Calculated properties

Task: estimate the transition-state theory on r2SCAN+rVV10 result for the reaction Ru(tmm)(CO)3 → C7H5O3Ru* + H* (by C-H scission; Ru(tmm)(CO)3 = tricarbonyl(trimethylenemethane)ruthenium) at a full inhibitor layer of butanethiol (bound by BuSH → C4H9* + S* + ½ H2; 2.7 per nm²), less one molecule per cell, on bare (110) face of tungsten (in-plane cell area 1.48 nm², pressure of the gas 10 Pa) (remark: not checked against measurements; a lower path may exist; from a constrained structure, not a true saddle; no path to this product was searched; other bonds change too; the inhibitors move aside, over an unknown barrier; the top may be a constrained point on the way into the layer; with estimated vibrations).
Answer: log10 of the net turnover frequency in s⁻¹ at 150 °C, neglecting competing reactions -23.6, log10 of the net turnover frequency in s⁻¹ at 250 °C, neglecting competing reactions -16.6 and log10 of the net turnover frequency in s⁻¹ at 350 °C, neglecting competing reactions -11.7

Task: estimate the r2SCAN+rVV10//rev-vdW-DF2 result for C2H2* → 2 CH* on Si-precovered Ir(111) (16.5 Si/nm²) (simulation cell of 1.03 nm² in the surface plane) (remark: not checked against measurements; the surface itself rearranges; the layer rearranges into a lower form than its reference; the layer has a lower arrangement that the search missed; the layer is metastable).
Answer: reaction energy E_rxn, non-interacting separate adsorbates -1.35 eV

Task: estimate the rev-vdW-DF2 result for BO adsorbed on the Al-terminated θ-CuAl2(001) surface.
Answer: d_min(B–Al), adsorbate B to surface Al 2.20 Å, d_min(O–Al), adsorbate O to surface Al 1.84 Å and r(B–O) within the adsorbate 1.32 Å

Task: estimate the PBE0-D3(BJ) result for the gas-phase reaction Ge(tBu)Cl3 → GeHCl3 + Me2C=CH2.
Answer: magnitude of the imaginary frequency at the transition state 791 1/cm, breaking C-H bond length in the transition state 1.790 Å, breaking Ge-C bond length in the transition state 2.134 Å and d_TS(Ge-H), forming bond 1.647 Å

Q: What does transition-state theory with Eckart tunneling on ωB97M-V//ωB97X-D3(BJ) give for the gas-phase oxidative addition of SiH2Cl2 to CuCl to form Cu(SiH2Cl)Cl2 (remark: this method missed its lab check on rates; needs a change of spin, so may be far slower; may be far slower at low pressure; a path in another spin may be far faster)?
A: The log10(k_∞/cm³ molecule⁻¹ s⁻¹) at 100 °C on the triplet surface is -48.5, the log10(k_∞/cm³ molecule⁻¹ s⁻¹) at 200 °C on the triplet surface is -41.0, the log10(k_∞/cm³ molecule⁻¹ s⁻¹) at 300 °C on the triplet surface is -36.0 and the log10(k_∞/cm³ molecule⁻¹ s⁻¹) at 400 °C on the triplet surface is -32.5.

Task: estimate the r2SCAN-D4//ωB97X-D3(BJ) result for the gas-phase dissociative ionization e⁻ + ZrMeF → ZrF + CH3⁺ + 2 e⁻ (remark: not checked against measurements; a ground state's spin is unsure).
Answer: 0 K thermochemical threshold energy 13.12 eV

Task: estimate the B2GP-PLYP-D3(BJ)//ωB97X-D3(BJ) result for the gas-phase bond fission of MgFCl yielding MgF + Cl (remark: not checked against measurements).
Answer: bond dissociation energy at 0 K 4.65 eV

Task: estimate the LC-ωPBE-D3(BJ)/SMD//B3LYP-D4 result for the aqueous silicon nitride etch step in which water breaks the Si-N bond of the model cluster Si(NHSiH3)2(OH)-NHSiH3 with the help of ethylene diamine (3 extra explicit H2O, [etchant] = 1 M, associative pathway) (remark: this method missed its lab check).
Answer: G_rel of the product complex (25 °C, reference: infinitely separated reactants) -5.9 kJ/mol

Q: What does harmonic transition-state theory on rev-vdW-DF2 give for the reaction Co(iPr-amd)2* → Co(iPr-amd)* + iPr-amd* on Al/Co-terminated CoAl(110) (iPr-amd: N,N'-diisopropylacetamidinate) (remark: this method missed its lab check on barriers; the saddle has no imaginary mode on a rigid slab; the program warned about an electronic state; DFT didn't follow the whole path)?
A: The reactive sticking coefficient at 300 °C (log10) is 0.0.

Q: What does ωB97M-V//ωB97X-D3(BJ) give for the gas-phase dissociation CdMe⁺ → Cd⁺ + CH3 (remark: not checked against measurements)?
A: The ΔE_diss(0 K) is 2.26 eV.

Task: estimate the r2SCAN+rVV10 result for the etch step *Sr + *OH + HF(g) → *Sr-F + H2O(g) (HF turning OH into H2O, with its F going to Sr; once the site has reacted with 1 HF) on SrO termination of the clean tetragonal SrTiO3(001) surface (lateral cell area of 1.21 nm²) (remark: not checked against measurements; a higher saddle may lie on the way; a lower path may exist; the saddle covers only a later part of the step; the saddle covers only part of the step).
Answer: energy barrier of the back reaction from the adsorbed products 0.36 eV

Task: estimate the r2SCAN+rVV10 result for tetragonal (P42/nmc) ZrO2 with Mg on 3.12% of the cation sites and W on 3.12% of the cation sites (stress-free, one quasi-random Zr30MgWO64 cell).
Answer: CN_eff(Mg) 5.1, average bond distance of Mg to its bonded neighbors 2.100 Å, CN_eff(Zr) 6.5, average bond distance of Zr to its bonded neighbors 2.145 Å, CN_eff(W) 5.1 and average bond distance of W to its bonded neighbors 1.879 Å

Q: What does r2SCAN on r2SCAN+rVV10 geometries give for an S atom (bonded to 2 H, and to 2 Ni of the surface) of intact adsorbed H2S on bare NiSi(010), in the setting Pnma, whose b is the shortest axis (coverage 0.89 per nm²) (remark: the thin slab distorts; the surface is metastable, as it has a lower form; at best metastable, as a reacted form is lower; a bond of the surface opens)?
A: The ground-state Bader charge of S is -0.01 e, the Bader atomic charge q(S) in the core-hole final state, hole charge counted is -0.22 e and the Bader electrons gained by the adsorbate upon core-hole creation (overestimates the charge transfer) is 0.76.

Task: estimate the DFT (LDA) result for tetragonal (P42/nmc) HfO2 with Al on 6.25% of the cation sites and compensating vacancies on 1.56% of the O sites (clamped to the polar phase's (111) plane at +2% biaxial strain, in its own lowest orientation, one quasi-random Hf30Al2O63 cell) (remark: not checked against measurements; the tetragonal cell is distorted, and is tetragonal only on average).
Answer: smallest pseudocubic lattice constant 5.022 Å, intermediate pseudocubic lattice parameter 5.030 Å and maximum pseudocubic lattice parameter 5.170 Å

Q: What does ωB97X-D3(BJ) give for gaseous Ni(CO)2(PH3)⁺ (doublet, cation of: dicarbonyl(phosphine)nickel)?
A: The net atomic charge of nickel in the Hirshfeld scheme is 0.19 e, the lowest carbonyl ligand Hirshfeld charge q(CO) is 0.19 e, the most positive Hirshfeld fragment charge of any coordinated CO is 0.22 e, the phosphine ligand charge (Hirshfeld) is 0.41 e, the integrated spin density on the Ni atom (Hirshfeld partitioning) is 0.91 and the minimum Hirshfeld spin population on a single CO ligand is 0.02.

Q: What does DFT-r2SCAN give for an excess oxygen atom in a-Ru50Ta50 (arithmetic mean over the sampled cells, lowest-energy position) (remark: a learned potential made the glass)?
A: The distance from O to the nearest host atom is 2.07 Å and the coordination number of O is 4.7.

Task: estimate the DFT-r2SCAN result for Y-substituted GaN in the layered hexagonal phase, kept flat, with Y at 33.3% cation-site occupancy (pinned to the wurtzite polymorph's (0001) surface mesh, biaxial in-plane strain of +3%, cation disorder from a single Ga32Y16N48 SQS) (remark: the same calculation in HSE06 missed its lab check).
Answer: calculated band-gap energy (counting any defect levels) 1.61 eV

Task: estimate the LC-ωPBE-D3(BJ)/SMD//B3LYP-D4 result for the reaction in which HO2⁻ in water oxidizes the silicon–silicon bond of the Si model cluster Si(SiH3)2(OH)-SiH3 (3 extra explicit H2O, [etchant] = 1 M, multistep oxidation pathway) (remark: this method missed its lab check).
Answer: reactant-complex free energy at 25 °C, referenced to the free reactants -14.4 kJ/mol, ΔG of TS1 for Si-O bond formation at 25 °C with respect to the separate reactants 23.8 kJ/mol, free energy of the adduct intermediate relative to the isolated reactants at 25 °C 16.7 kJ/mol, ΔG‡ of TS2 for Si–O formation with Si–Si cleavage, O–O cleavage and H transfer at 25 °C, measured from the separated reactants 38.8 kJ/mol and G_rel of the product complex (25 °C, reference: infinitely separated reactants) -520.2 kJ/mol

Task: estimate the DFT-HSE06 result for a Si dangling bond (backed by three Si, a centre of the Pb family) with added NH2 near the interface of SiO2 on a Si(001) substrate (model #3) (Si side of interface 1, d = 0.9 Å) (remark: one site in one model; the site was built around H, so may be tight; a lower structure may be missing; not checked against measurements).
Answer: passivation reaction energy (negative if exothermic) exchanging atoms with N2 molecules and H2 molecules (Fermi level at mid-gap of Si) -2.21 eV and energy change on passivation by NH3, giving off 1/2 H2, with the Fermi level at the centre of the silicon band gap (negative if energy is released) -1.10 eV

Q: What does ωB97X-D3(BJ) give for gaseous InMe2(NiPr2) (name: (diisopropylamido)dimethylindium)?
A: The vibrational zero-point energy is 7.268 eV.

Q: What does optB88-vdW//PBE0-D3(BJ) give for the gas-phase reaction cod → cyclo[CCH2CH2CHCHCH2CH2CH] + H (cod: 1,5-cyclooctadiene) (remark: not checked against measurements)?
A: The ΔH_r(T = 298 K) is 422.7 kJ/mol.

Task: estimate the r2SCAN+rVV10 result for SiHMe3 adsorbed on α-quartz SiO2(0001) with 9.7 geminal silanols per nm² (coverage 0.70 per nm², intact).
Answer: substrate deformation energy E_def,sub 0.01 eV, adsorbate distortion energy 0.00 eV, interaction energy of the strained adsorbate and surface in the distortion/interaction analysis -0.41 eV and nonlocal correlation contribution to the adsorption energy (dispersion) -0.25 eV

Q: What does PBE0-D3(BJ)//ωB97X-D3(BJ) give for gas-phase ligand exchange between TaCl5 and SiH2Cl2 to form TaHCl4 and SiHCl3 (remark: not checked against measurements)?
A: The ΔH_r(T = 298 K) is 27.0 kJ/mol.

Q: What does B2GP-PLYP-D3(BJ)//ωB97X-D3(BJ) give for dissociative electron capture by gaseous CF3COF to form the CF3⁻ anion and neutral FCO (parent molecule: trifluoroacetyl fluoride) (remark: not checked against measurements)?
A: The 0 K thermochemical threshold energy is 2.05 eV.

Task: estimate the scalar-relativistic r2SCAN result for an isolated pair of neutral Y and Nb atoms (lowest electronic state found, classical scattering by the repulsive part of the potential, by centre-of-mass energy) (remark: not checked against measurements).
Answer: momentum-transport cross section for collisions at 100 eV 4.76 Å², momentum-transport cross section for collisions at 300 eV 3.07 Å², momentum-transport cross section for collisions at 1000 eV 1.68 Å² and momentum-transport cross section for collisions at 3000 eV 0.868 Å²

Task: estimate the transition-state theory on optB88-vdW//r2SCAN+rVV10 result for the reaction Ta(NMe2)5 → C10H29N5Ta* + H* (by C-H scission; Ta(NMe2)5 = pentakis(dimethylamido)tantalum) at a full inhibitor layer of acetylacetone (enol) (bound by Hacac → C5H7O2* + ½ H2; 2.5 per nm²) on bare (0001) face of ruthenium (in-plane cell area 1.57 nm², pressure of the gas 10 Pa) (remark: not checked against measurements; a product has no bond to the surface, and might desorb; assumes that the H is carried off; with estimated vibrations).
Answer: log10 of the net turnover frequency in s⁻¹ at 150 °C, neglecting competing reactions -5.2, log10 of the net turnover frequency in s⁻¹ at 250 °C, neglecting competing reactions -5.4 and log10 of the net turnover frequency in s⁻¹ at 350 °C, neglecting competing reactions -5.5

Q: What does PBEsol ΔSCF on r2SCAN geometries give for the S_Si-Te_Si associate in diamond cubic Si (charge 0, atom: Te with 3 Si at 2.57 Å and 1 S at 3.21 Å, part of the defect) (remark: such values missed their lab check, which had only other elements; one k-point can split like atoms by about 0.3 eV; less sure, as charge may have moved towards the hole)?
A: The Te 3d BE shift referenced to the tellurium-on-silicon defect with charge +2 is -1.51 eV.

Task: estimate the LAK on r2SCAN geometries result for a Ga atom (bonded to 4 O; 3.77 Å from the defect) at an O vacancy (charge +2; the missing O was bonded to 1 In, 1 Ga and 2 Zn; nearest metals Ga at 2.4 Å, In at 2.5 Å, Zn at 2.5 Å, Zn at 2.8 Å and Ga at 3.2 Å) in reduced-density amorphous InGaZnO4 (ρ = 5.53 g cm⁻³) (remark: such values missed their lab check; a learned potential made the glass).
Answer: C_Q(⁷¹Ga) 22.1 MHz

Q: What does ωB97X-D3(BJ) give for gaseous Ir(NH3)⁺ (triplet, cation of: ammineiridium)?
A: The R_Ir–N is 2.054 Å.

Task: estimate the a mean-field microkinetic model on r2SCAN+rVV10//rev-vdW-DF2 (worse than guessing on published processes) result for the Rh(acac)3/N2O thermal ALD process for Rh on Rh(111) (doses: 10 Pa for 2 s then 100 Pa for 10 s, with 5 s purges, acac: acetylacetonate) (remark: this model missed its lab check; the model has no sink for the precursor's carbon, so any that stays limits growth; the slab's lower magnetic state isn't used; no growth of Rh, with solid C favoured; that may be false, as this functional puts deposition too far uphill; not yet steady).
Answer: net per-cycle Rh growth at 200 °C 0.087 atoms/nm²

Task: estimate the RPBE on rescaled r2SCAN geometries result for a freestanding 1.12-nm-thick (10-10)-oriented thin film of MoP in P-6m2, hexagonal (thickness: 8 atomic layers, termination: asymmetric (P on top), adsorbate: N (ordered, top side only), coverage: 9.7 atoms/nm²).
Answer: density of states at the Fermi energy per conductor atom 0.498 states/(eV atom)

Q: What does r2SCAN+rVV10//rev-vdW-DF2 give for the reaction Ti(CH3CH(CH3)O)4* → Ti(CH3CH(CH3)O)3* + CH3CH(CH3)O* on Si-terminated C49-TiSi2(021) (axes a < c < b) (remark: the same calculation in rev-vdW-DF2 missed its lab check)?
A: The reaction barrier measured from the adsorbed reactant is 0.37 eV and the E_a,app (from the gas-phase reactant) is -1.76 eV.